First-principles data

We ran r2SCAN on HSE06 geometries on N on O's site next to a vacancy of Mg in MgO (space group Fm-3m) (charge 0, spin 1/2, about Cs symmetry) (remark: this charge is never the stable one) and found that its spin population summed over all Mg atoms is 0.04 electrons, its spin population summed over all N atoms is 0.69 electrons and its spin population summed over all O atoms is 0.27 electrons.